{"formula": "Pb2CaTe3", "sg": "Immm, no. 71", "xc": "TASK", "remark": "doubtful", "electron effective mass [m₀]": 0.18}
{"formula": "W5As4", "sg": "I4/m, no. 87", "xc": "r2SCAN", "formation energy [eV atom⁻¹]": -0.05}
{"formula": "Sr4SeTe3", "sg": "Cmmm", "case": "+2.4% uniaxial strain along [100]", "xc": "HSE06", "calculated band gap Eg [eV]": 2.42}
{"formula": "ZnCd5SSe5", "sg": "P3m1, no. 156", "xc": "SevenNet-0 (machine-learned potential)", "remark": "without LO-TO splitting", "highest phonon wavenumber at q = 0 (without LO–TO splitting) [1/cm]": 254}
{"formula": "CaSb2O6", "sg": "P4/mmm, no. 123", "xc": "HSE06", "crystal density [g cm⁻³]": 5.357, "⟨dNN⟩ [Å]": 2.015, "length of lattice vector a [Å]": 3.881, "c [Å]": 7.813, "mean distance between the antimony site and the 6 closest atoms [Å]": 1.959}
{"formula": "Mg6Si2NF", "sg": "Fm-3m, no. 225", "case": "-1.6% equibiaxial strain in (111)", "xc": "PBEsol", "cell volume per atom [Å3/atom]": 15.2}
{"formula": "GaZnTi", "sg": "P6_3/mmc, no. 194", "xc": "r2SCAN+D3(BJ)-ATM", "cell volume per atom [Å3/atom]": 14.9}
{"formula": "Zr4In2AlGa", "sg": "Cmmm", "case": "+1% biaxial strain in the (001) plane", "xc": "PET-OMat-S (machine-learned potential)", "strain-induced change in total energy [meV per atom]": 1.976, "average in-plane normal stress (+ tensile, − compressive) [GPa]": 1.512}
{"formula": "ordered Ti0.25Zr0.75Co", "sg": "Pmmm, no. 47", "xc": "SCAN", "mean density of states in a window of roughly ±0.2 eV centred on EF [states/eV per atom]": 1.118}
{"formula": "PdPt4FeP", "sg": "P4/mmm, no. 123", "xc": "PBEsol", "formation energy [eV atom⁻¹]": -0.33}
{"formula": "Mg3AuRh4", "sg": "I4_1/amd, no. 141", "xc": "BEEF-vdW", "remark": "doubtful: it includes the strain energy of another functional's geometry", "formation energy [eV atom⁻¹]": -0.31}
{"formula": "ZnBeSeTe", "sg": "I-4m2, no. 119", "xc": "PBEsol", "formation energy [eV atom⁻¹]": -0.50}
{"formula": "Al3Pu", "sg": "R-3m, no. 166", "case": "uniaxial [11-20] strain of +3.6%, laterally clamped", "xc": "PBEsol", "remark": "not the ground state", "magnetic moment per atom [μB per atom]": 1.36}
{"formula": "NiAg2Mn2O6", "sg": "R3", "case": "at 4 GPa", "xc": "AM05", "magnetic moment per atom [μB per atom]": 0.18}
{"formula": "Ga2Fe5Cr", "sg": "I4/mmm, no. 139", "xc": "PBEsol+DMFT", "calculated band gap Eg [eV]": 0.00}
{"formula": "CoRhV2", "sg": "P4/mmm, no. 123", "xc": "AM05", "calculated band gap Eg [eV]": 0.00}